DFT results

B1WC run on C₃CdHg₂N₆ [C2/m, #12] (remark: doubtful: it includes the strain energy of another functional's geometry) finished: mixing enthalpy with respect to R3̄m CdCN₂ and R3̄m HgCN₂ = -0.235 meV atom⁻¹